hexagonal CuTe$_2$Ti$_6$(10$\bar{1}$0) surface (P$\bar{6}$2m), t$_{film}$ = 12.2 Å by DFT-r2SCAN → workfunction 3.7 eV
Ti4TaRu5 (P4/mmm), (110) surface, 4.3 Å film by r²SCAN+SOC → workfunction 4.4 eV
AgAuPd, (100)-oriented film, ca. 9 Å thick, in the ordered crystal's own setting, outermost Ag sites occupied by Cu by DFT-PBEsol → workfunction 5.1 eV
CrIrMnSi, (110)-oriented film, slab thickness of about 8 Å by DFT-PBEsol (remark: doubtful) → workfunction 4.8 eV
orthorhombic CY$_3$(010) surface (Immm), t$_{film}$ = 5.0 Å by DFT-PBEsol → workfunction 2.8 eV
Ti2V4W3 (P-3m1), (11-20) surface, 8.7 Å film by DFT-PBEsol → workfunction 4.8 eV
AuIn8Bi2, (100) film, about 8 Å thick (on the ordered crystal's own axes), with Ga for the outermost In by DFT-HSE06 → workfunction 3.9 eV
MnNiSe3 (R-3), (10-11) surface, 10.1 Å film by DFT-PBEsol → workfunction 5.2 eV